First-principles data

Calculations on an arsenic substitutional on nitrogen (AsN) in barium nitride hydride (Ba$_2$NH) (space group P$\bar{3}$m1) (1 in 9) with PBEsol yield a substitution energy of 0.26 eV.
Calculations on Sb substituting for Se (2-fold site) in PtTeSe4 (space group C2/m) (1 in 24) with rVV10 yield a lattice constant a of 12.35 Å, a lattice constant b of 3.929 Å, a lattice constant c of 7.170 Å, a mean distance from the doped site to its 2 nearest neighbours of 2.740 Å and a change in volume per atom of 0.646 %.
Calculations on a zirconium substitutional on titanium (ZrTi) in IrSrTi (space group P4/nmm) (1 in 8) with r2SCAN yield a density of states within about 0.4 eV of the Fermi level of 0.861 states/eV per atom.
With HSE06, we obtain for AlGa$_4$N$_2$P$_3$(11$\bar{2}$0) surface (space group R3m) (7.2 Å film) an ionization potential of 5.89 eV.
Calculations on AlNi$_2$Ta(1 1 0) surface (space group Fm$\bar{3}$m) (10.5 Å film) with PBEsol yield a surface energy of 2.27 J/m2.
With WC, we obtain for Ni2MnGa (space group I4/mmm) a magnetic moment of 1.02 μB/atom. As measured, Ni2MnGa (phase not stated) has a saturation moment per atom of 1.04 μB (ground-state moment).
Calculations on a neutral zinc antisite on the scandium site (ZnSc) in MgSc$_2$Zn (space group P4/mmm) (32-atom cell) with r2SCAN+D3(BJ) yield a density of states within about 0.4 eV of the Fermi level of 0.825 states/eV per atom.
With PBEsol, we obtain for C$_2$Nb$_2$Ti (space group C2/c) a volume of 12.6 Å³/atom.
Calculations on BiPd$_8$Pt$_2$(1 0 0) surface (space group C2/m) (6.9 Å film) with HSE06 yield a density of states within about 0.2 eV of the Fermi level of 0.592 states/eV per atom.
Calculations on the (010) surface of Ca2CdSb2 (space group Cmc21) (8.6 Å film) with HSE06 yield an ionization potential of 3.48 eV.
With r2SCAN, we obtain for BrCl$_2$Cs$_3$(11$\bar{2}$0) surface (space group P$\bar{3}$m1) (12.4 Å film) a surface energy of 0.20 J/m2.
With r2SCAN, we obtain for LaInO (space group P4/nmm) a formation energy of -2.28 eV/atom.
With MACE-MPA-0 (machine-learned potential), we obtain for CrIr5 (space group Amm2) a volume of 14.0 Å³/atom.
With PBEsol, we obtain for the (010) surface of Ag2HgGeSSe3 (space group Cm) (4.1 Å film) an ionization potential of 5.81 eV.
Calculations on a neutral manganese vacancy (VMn) in Co$_2$MnTa (space group Fm$\bar{3}$m) (32-atom cell) with PBEsol yield a density of states within about 0.4 eV of the Fermi level of 0.746 states/eV per atom, a spin polarisation near the Fermi level of 17.04 %, a net spin moment of the cell of 39.99 μB and a largest spin moment on one atom of 3.290 μB.
Calculations on the (100) surface of SrCo2GeN (space group Cmcm) (5.8 Å film) with HSE06 (remark: doubtful: it includes the strain energy of another functional's geometry) yield a surface energy of 1.40 J/m2.